Computed values

With LAK on r2SCAN geometries, we obtain for an In atom (bonded to 5 O at 2.08 to 2.19 Å) in a-InGaZnO (In:Ga:Zn = 10:1:1) (quenched structure 1, no defects) (remark: such values missed their lab check, which had only other elements; a learned potential made the glass) a quadrupole coupling C_Q of ¹¹⁵In of 175 MHz.
Calculations on an In atom (bonded to 5 O; to 6 O without the defect; 2.41 Å from the defect) at an O vacancy (charge 0; the missing O was bonded to 3 In and 1 Ga; nearest metals In at 1.7 Å, Ga at 1.8 Å, In at 2.4 Å, In at 2.6 Å and Zn at 3.3 Å) in InGaZnO4 in a low-density amorphous state at 5.53 g/cm³ with HSE06 on r2SCAN geometries (remark: such values missed their lab check, which had only other elements; a learned potential made the glass) yield a quadrupole coupling C_Q of ¹¹⁵In of -212 MHz.
With LAK on r2SCAN geometries, we obtain for an In atom (bonded to 5 O; 3.78 Å from the defect) at an O vacancy holding one H (charge +1; as H on metal; the missing O was bonded to 2 In and 2 Zn; nearest metals In at 2.1 Å, Zn at 2.2 Å, In at 2.5 Å, Zn at 2.7 Å and Zn at 2.7 Å) in amorphous indium-zinc oxide (1:3 In:Zn) (remark: such values missed their lab check, which had only other elements; a learned potential made the glass) a quadrupole coupling C_Q of ¹¹⁵In of 284 MHz.
With r2SCAN meta-GGA, we obtain for an In atom (bonded to 5 O at 2.04 to 2.32 Å) in amorphous In-Ga-Zn oxide (In:Ga:Zn = 3:1:2) (defect-free, quenched sample 5) (remark: such values missed their lab check, which had only other elements; a learned potential made the glass; the sign means little, as η is near 1) a quadrupole coupling C_Q of ¹¹⁵In of -129 MHz and a field-gradient asymmetry η of 0.91.